## gaseous GaMe3(NMe3)⁺, doublet, cation of: trimethyl(trimethylamine)gallium
ωB97X-D3(BJ) results
maximum C–Ga–N valence angle: 109 degrees